MACE-MPA-0 (machine-learned potential) run on Hf6Te7Se5 (Pm) (remark: doubtful: it includes the strain energy of another functional's geometry) finished: formation energy referenced to the R-3m phases of HfSe2 and HfTe2 = 4.801 meV per atom
rev-vdW-DF2 run on Hf3Te2Se4 (Pm) finished: formation energy referenced to the R-3m phases of HfSe2 and HfTe2 = 8.604 meV per atom